Simulation summary

| Compound | Symmetry | Functional | Energy of mixing from Ru4GeSn3 and Os4GeSn3 in the R3 structure [meV/atom] |
|---|---|---|---|
| OsRu3GeSn3 | P1, #1 | GGA-PBEsol | -5.573 |
| RuOs3GeSn3 | P1, #1 | GGA-PBE | -5.180 |